| crystal | case | functional | remark | binding energy E_b of the chlorine 2p3/2 level with respect to the vacuum level of the surface without adsorbates (calibrated to one measured line) [eV] |
|---|---|---|---|---|
| amorphous HfO2 surface with F at an areal density of 6.7 atoms/nm² | Cl atom (bonded to B) of intact adsorbed BCl3, coverage 0.84 per nm² | PBEsol ΔSCF on r2SCAN+rVV10 geometries | its lab check passed, but had no case like this; one small patch, and a learned potential made the glass; the surface is metastable, as it has a lower form | 204.55 |